Computed values

beta-Ga2O3 (space group C2/m), Ca-H pair (Ca_Ga–H_i), energetically preferred configuration in each charge state by DD-r2SCAN (remark: not checked against measurements) => donor level (1+/0) above Ev 1.23 eV, pressure derivative of the (+1/0) level position above the valence-band maximum -6 meV/GPa, pressure coefficient of the (+1/0) transition level relative to the conduction band, as depth below the CBM 51 meV/GPa
bare Ni(111), ordered monolayer of the alkyne C14H26 (R-C≡CH → RCC* + ½ H2, R = dodecyl), 5.5 molecules per nm², 2 per cell by r2SCAN+rVV10 on rev-vdW-DF2 geometries (remark: not checked against measurements) => ΔE_rxn per molecule (vs uncoated surface + gas, negative if favourable) -2.91 eV, Φ_bare 5.02 eV
monoclinic ZrO2, C-N pair (C_O–N_O), charge +2, spin 1/2, on the O site with 3 Zr at a mean 2.09 Å and the O site with 3 Zr at a mean 2.09 Å, about C1 symmetry, nucleus: O with 3 Zr at 2.08 to 2.18 Å, 2.64 Å from the atom with the most spin by HSE06 hybrid DFT => ¹⁷O principal hyperfine coupling constant (smallest in magnitude) 0.83 MHz, principal component of A(¹⁷O) with the second-largest magnitude 1.26 MHz, ¹⁷O HFC principal value Aii (greatest in magnitude) -5.95 MHz, core contribution to the ¹⁷O Fermi contact term 1.71 MHz
bare Ir(111), ordered monolayer of the phosphonic acid C10H6F17O3P (R-PO(OH)2 → RPO3H* + ½ H2, R = 1H,1H,2H,2H-perfluorodecyl), 2.24 molecules per nm², 1 per cell by rev-vdW-DF2 (remark: not checked against measurements) => Φ_bare 5.79 eV
(2×1)-reconstructed Si0.5Ge0.5(100) with each dimer atom capped by a single H, C atom (in C2H2; bonded to H and C, and to Si of the surface) of reacted C2H2 (inserted into a surface Ge-Si bond), surface coverage 0.82 nm⁻² by r2SCAN ΔSCF on r2SCAN+rVV10 geometries (remark: not checked against measurements; one random arrangement of the alloy; other products may be lower; less sure, as electrons probably drifted into a level that the hole pulls down) => C 1s BE shift (ref. C bound to H and C in C2H2 gas) -2.97 eV, final-state (screening) part of the C 1s shift relative to C bonded to H and C in gaseous C2H2 -3.31 eV
oxygen vacancy in amorphous Ga–Zn–O (Ga:Zn = 1:1) by HISS (remark: a learned potential made the glass; not checked against measurements) => σ of the lowest one-hop vacancy barrier over sites, charge +2 0.49 eV
corundum (Al2O3), C-La pair (C_Al–La_Al), charge -2, C1 symmetry, local vibrational mode: the 2nd highest of 2, mainly a stretch of O-C by PBEsol at r2SCAN's lattice (remark: its lab check passed, but had no case like this) => harm. freq. 943 cm^-1
amorphous 3:2:1 indium-gallium-zinc oxide, In atom (neighbours O at 2.13, 2.14, 2.15 and 2.21 Å; nearest metal Zn at 3.13 Å; 2.16 Å from the defect) with the most spin in its sphere at an O vacancy with one H 3.1 Å away (charge 0; as H on metal; the missing O was bonded to 2 In and 2 Ga; the metals nearest to the vacant site are Zn at 2.2 Å, In at 2.2 Å, In at 2.3 Å, In at 2.5 Å and Ga at 3.6 Å) by LAK on r2SCAN geometries (remark: not checked against measurements; a learned potential made the glass; it may ionize in a larger cell; the isotropic part lacks core polarization; this form is never the stable one in HSE06) => a_iso(¹¹⁵In) 3416 MHz, smallest-magnitude principal value of the ¹¹⁵In hyperfine tensor 3351 MHz, principal ¹¹⁵In hyperfine coupling constant of intermediate magnitude 3356 MHz, largest-magnitude principal value of the ¹¹⁵In hyperfine tensor 3543 MHz
quartz (SiO2) (space group P3221), C-P pair (C_O–P_Si), energetically preferred configuration in each charge state by DD-r2SCAN (remark: not checked against measurements) => defect relaxation volume for q = 0 1.1 Å^3
TiSi2 (space group Fddd), free-standing 1.24 nm thick (010) film, with a the shortest axis and c the longest, 18 atomic layers, both faces Si-terminated and cut 0.72 Å above the next Ti layer, with 4.9 O atoms/nm² adsorbed in an ordered layer on the top face, 300 K, current along [100] by RPBE on rescaled r2SCAN geometries (remark: not checked against measurements) => ballistic conductance per width G/W at -0.2 eV relative to the Fermi level 8.58 G₀/nm, ballistic conductance per width G/W at -0.1 eV relative to the Fermi level 8.83 G₀/nm, ballistic conductance per width G/W at +0.1 eV relative to the Fermi level 7.75 G₀/nm, ballistic conductance per width G/W at +0.2 eV relative to the Fermi level 6.75 G₀/nm
the gas-phase ligand exchange Mo((CH3)3CN)2Cl2 + AlH3 → MoH((CH3)3CN)2Cl + AlH2Cl by ωB97X-D3(BJ) => length of the new molybdenum–hydrogen bond in the first reaction product 1.70 angstrom, MBO of the newly formed Mo–H bond in product 1 0.88, Hirshfeld charge of Mo in the first product 0.64 e, length of the newly formed Al–Cl bond in the second product 2.10 angstrom, Al-Cl Mayer BO (bond formed, product 2) 1.18, Al Hirshfeld charge (product 2) 0.52 e
wurtzite AlN (space group P63mc), B on Al's site next to Be on Al's site, charge 0, spin 1/2, about C1 symmetry, nucleus: Al with 4 N at 1.87 to 1.95 Å, 1.95 Å from the atom with the most spin by HSE06 hybrid DFT (remark: the isotropic part lacks core polarization) => smallest-magnitude principal component of A(²⁷Al) -24.6 MHz, intermediate-magnitude principal value of the ²⁷Al hyperfine tensor -26.8 MHz, principal ²⁷Al hyperfine coupling of largest magnitude -27.4 MHz
elementary step MoO2Br2* → MoO2Br* + Br* on H-covered Mo(321) with 10.8 preadsorbed H atoms per nm², lateral cell area: 1.11 nm² by rev-vdW-DF2 (remark: the layer rearranges into a higher form than its reference, and a lower one may exist) => stretched Mo-Br bond length in the TS geometry (bond breaking) 4.19 angstrom, transition-state imaginary-mode wavenumber with immobile slab atoms, sign dropped 27 cm^-1, net charge on the adsorbate at the saddle point (Bader partitioning) -2.18 e, ZPE(TS) − ZPE(reactant state) 0.00 eV
gas-phase abstraction Ni(EtCp)2 + CH3 → Ni(cyclo[C(CHCH3)CHCHCHCH])(EtCp) + CH4 by r2SCAN-D4//ωB97X-D3(BJ) (remark: the same calculation in ωB97M-V missed its lab check on activation energies; spin-contaminated; part of the path wasn't followed, so the barrier may be higher) => enthalpic barrier at 298 K from infinitely separated reactants along the doublet reaction path 5.4 kJ mol⁻¹
bare silicon (001) surface with a 2×1 reconstruction, band of the bend of GeH bonded to three Si (2 modes per cell) at the reacting site after the step H2O(g) → OH* + H* (at neighbouring atoms of two dimers in one row (bare Ge and bare Ge)), A_cell = 2.4 nm² by r2SCAN+rVV10 (remark: not checked against measurements; the product may have lower forms) => integrated IR absorption intensity per cell, polarised along the surface normal 0.0 km/mol
N diffusion along the Σ17 (410)[001] symmetric tilt grain boundary in fcc Cu by DFT (PBEsol) (remark: the same calculation in r2SCAN missed its lab check) => sum of migration energy along [001] and any defect formation energy 0.59 eV, sum of migration energy along [1-40] and any defect formation energy 1.47 eV, minimum activation energy over directions, referenced to bulk diffusion -0.49 eV, minimum Qgb plus segregation energy, relative to lattice diffusion -1.51 eV